Simulation summary

1. SnTe (R-3m), on the lattice of PtTe: rVV10 calculated E_gap 0.0 eV [experimental value: unstrained SnTe (NaCl type, Fm-3m): band gap 0.18 eV (at L)]
2. B19 AuTi, +1.5% biaxial strain in the (001) plane, other dimensions held: DFT-PBEsol calculated E_gap 0.0 eV
3. GaIn₃ (Pm-3m), on the lattice of In3Sn: DFT-r2SCAN calculated E_gap 0.0 eV
4. ZnRhIrSi (F-43m): DFT-HSE06 calculated E_gap 0.0 eV
5. InAl₂P₃ (P6₃22): DFT-HSE06 calculated E_gap 0.0 eV
6. PbCs₂Br₄ (C2/m), +2% biaxial strain in the (010) plane: DD-RSH-CAM calculated E_gap 5.1 eV
7. Ga₂SiSe (I-42d), -0.5% biaxial strain in the (100) plane: DFT-HSE06 calculated E_gap 1.7 eV
8. AlGa₂InAs₄ (I-42m): r²SCAN+SOC calculated E_gap 0.9 eV
9. NbAlO₄ (P2/c): DFT-r2SCAN calculated E_gap 3.7 eV
10. Al₂PAs (P3m1), +2.4% biaxial strain in the (0001) plane: r²SCANh calculated E_gap 2.5 eV
11. antiperovskite Rb₃OBr: DFT-r2SCAN calculated E_gap 0.8 eV
12. LuAlSi2O7 (C2): HISS+SOC calculated E_gap 7.8 eV
13. Zn₃HgCd₂S₆ (P3m1), -1% biaxial strain in the (10-10) plane: HSEsol+SOC calculated E_gap 1.8 eV
14. AgSeF₆ (Fm-3m): DFT-HSE06 calculated E_gap 0.0 eV
15. BS (Fmm2): PBEsol+D3(BJ) calculated E_gap 1.5 eV [experimental value: BS (rhombohedral (r-BS), R-3m): optical gap 3.1 eV (powder, absorption onset at 400 nm, p-type, UV-vis absorption)]
16. PdMo₂Te₃Se₃ (R3): MS-PBEl calculated E_gap 0.0 eV
17. In₃Ca₃S₃ICl₂ (Cm): DFT-HSE06 calculated E_gap 2.8 eV
18. BaAu2P4 (Fddd), -1% biaxial strain in the (010) plane: HISS calculated E_gap 0.8 eV
19. AgZnCaSi₂ (I-4m2): DFT-HSE06 calculated E_gap 0.0 eV
20. CsRb2MgBr5 (Immm), +0.75% biaxial strain in the (100) plane: r²SCAN+D3(BJ) calculated E_gap 4.5 eV
21. MoB (I41/amd), -0.8% biaxial strain in the (100) plane: DFT-HSE06 calculated E_gap 0.0 eV [experimental value: unstrained MoB (α, I41/amd): band gap 0 eV (metallic, no gap)]
22. ScTiP2 (R-3m), at 20 GPa: AM05 calculated E_gap 0.0 eV
23. In2TeS (P1): DD-r²SCANH calculated E_gap 1.5 eV
24. GaZnPdRh (P4mm): DFT-PBEsol calculated E_gap 0.0 eV
25. Zn₅MgS₄Se₂ (P3m1), -1% biaxial strain in the (0001) plane: optPBE-vdW calculated E_gap 1.5 eV
26. Ni₂Si (P4/nmm): MN12-SX calculated E_gap 0.0 eV [experimental value: Ni2Si (Pnma): band gap 0 eV (metallic, no gap)]
27. TiCs₂Br₅I (I4mm), +0.5% biaxial strain in the (110) plane: DFT-r2SCAN calculated E_gap 1.4 eV
28. Rb₂SCl₄I₂ (I4/mmm): DFT-HSE06 calculated E_gap 1.8 eV
29. GeSi4C4Sn (I-4), +1.5% uniaxial strain along [001], other dimensions held: DFT-HSE06 calculated E_gap 1.7 eV
30. B₂CTe (I-42d): DFT (LDA) (remark: doubtful: the gap is so narrow that the bands may be crossed or inverted) calculated E_gap 0.1 eV
31. ZrHfGe₂ (Pm): DFT-PBEsol calculated E_gap 0.0 eV
32. Ru₆MoW (P-6m2): DFT-HSE06 calculated E_gap 0.0 eV